Crystal; Case; Method; Remark; Initial-state O 1s binding-energy shift (relative to its element's mean in the defect-free film) [eV]; Initial-state O 1s binding-energy shift (relative to the same atom without the defect) [eV]
amorphous InGaZnO₄ quenched at 3 K/ps; "O atom (bonded to 2 Ga and 1 Zn; 3.21 Å from the defect) at an O vacancy holding one H (charge +1; as H on metal; the missing O was bonded to 1 Ga and 2 Zn; nearest metals Ga at 1.5 Å, Zn at 2.0 Å, Zn at 2.6 Å, Ga at 2.9 Å and Ga at 2.9 Å)"; r²SCAN; "not checked against measurements; a learned potential made the glass; includes a lasting rearrangement of the glass; without the cell's charged background, about 0.2 eV higher per unit of positive charge; with the core hole its sign may differ"; 0.20; -0.18